When the gas-phase DEA reaction CH3CCl3 + e⁻ → CCl3CH2 + H⁻ (parent molecule: 1,1,1-trichloroethane) is calculated with B2GP-PLYP-D3(BJ)//ωB97X-D3(BJ) (remark: not checked against measurements), the minimum energy thermochemically required for the reaction at 0 K is 3.80 eV.
When a boron interstitial defect in indium monophosphide is calculated with DD-RSH-CAM, the distance between B and its nearest neighbor P in the +3 charge state is 1.94 Å, the distance between B and its nearest neighbor P in the +1 charge state is 1.73 Å and the distance between B and its nearest neighbor P in the 0 charge state is 1.78 Å.